Ge$_4$SnSiN$_8$ (space group P1, triclinic), neutral vacant nitrogen site (site 2 of 8), 28-atom cell / r2SCAN+D3(BJ) / largest spin moment on one atom: 0.181 μB
ordered HfS$_{0.75}$Se$_{1.25}$ (space group Cm, monoclinic) / HSE06@PBE / calculated band gap: 1.1 eV
Cs$_2$KScH$_6$ (space group Fm-3m, cubic) / DFT (PBE) / mean electron effective mass: 0.83 electron masses
KCaCO$_3$F(11-20) surface (space group P-6m2, hexagonal), 12.9 Å film / HSE06@PBE / calculated band gap: 5.6 eV
TiMoS$_4$ (space group P-6m2, hexagonal), neutral sulfur-on-titanium antisite defect, 24-atom cell, from the pure elements / rev-vdW-DF2 / formation energy: 4.7 eV
Al$_4$P$_2$AsSb(11-20) surface (space group R3m, rhombohedral), 6.1 Å film / hybrid DFT (HSE06) / electron affinity: 4.8 eV
ordered Sr$_{0.5}$Ca$_{0.5}$Br$_2$(11-20) surface (space group R-3m, rhombohedral), 7.8 Å film / DFT (PBE) / mean distance to the nearest neighbour: 3.044 Å / distance between the film's outermost nuclei: 5.360 Å / shortest distance between two atoms: 2.915 Å
ordered GaAs$_{0.8}$Sb$_{0.2}$(100) surface (space group Imm2, orthorhombic), 8.2 Å film / HSE06@PBE / calculated smallest direct gap: 1.493 eV